DFT results

binding of the C2H4NO2⁻ anion to [Bi(C2H5NO2)(OH)(H2O)3]²⁺ yielding [Bi(C2H4NO2)2(H2O)3]⁺ + H2O in water, ligand, in any protonation state: glycinate; ωB97M-V/C-PCM//B3LYP-D4 with no outer waters (remark: the same calculation in ωB97M-V/SMD missed its lab check); log10 of the binding constant at 25 °C 20.8
the aqueous equilibrium [Ir(H2O)6]³⁺ + C3H4N2 ⇌ [Ir(C3H4N2)(H2O)5]³⁺ + H2O, ligand, in any protonation state: pyrazole; PBE0-D3(BJ)/SMD//B3LYP-D4 with 12 explicit outer waters (remark: the same calculation in ωB97M-V/SMD missed its lab check; the method's mean absolute error on like measurements is 3.3 log units); log10 of the binding constant at 25 °C 10.7
the aqueous equilibrium [Rh(H2O)6]³⁺ + NH3 ⇌ [Rh(NH3)(H2O)5]³⁺ + H2O; r²SCAN-D4/SMD//B3LYP-D4 with 12 explicit outer waters (remark: the same calculation in ωB97M-V/SMD missed its lab check; the method's mean absolute error on like measurements is 2.9 log units); log10 of the binding constant at 25 °C 11.7
aqueous-phase ligand exchange [Sn(C3H2O4)(H2O)2] + C3H2O4²⁻ → [Sn(C3H2O4)2]²⁻ + 2 H2O, ligand, in any protonation state: malonate; PBE0-D3(BJ)/SMD//B3LYP-D4 with no outer waters (remark: the same calculation in ωB97M-V/SMD missed its lab check; the method's mean absolute error on like measurements is 10.0 log units); log10 of the binding constant at 25 °C 11.1
the aqueous equilibrium [In(C2H8N2)2(H2O)2]³⁺ + C2H8N2 ⇌ [In(C2H8N2)3]³⁺ + 2 H2O, ligand, in any protonation state: ethylenediamine; r²SCAN-D4/SMD//B3LYP-D4 with no outer waters (remark: the same calculation in ωB97M-V/SMD missed its lab check; the method's mean absolute error on like measurements is 10.1 log units); log10 of the binding constant at 25 °C 12.5
complexation reaction [Co(C2H8N2)(H2O)4]³⁺ + C2H8N2 = [Co(C2H8N2)2(H2O)2]³⁺ + 2 H2O in water, ligand, in any protonation state: ethylenediamine; PBE0-D3(BJ)/SMD//B3LYP-D4 with 12 explicit outer waters (remark: the same calculation in ωB97M-V/SMD missed its lab check; the method's mean absolute error on like measurements is 3.3 log units; a structure keeps a stray imaginary mode); log10 of the binding constant at 25 °C 19.9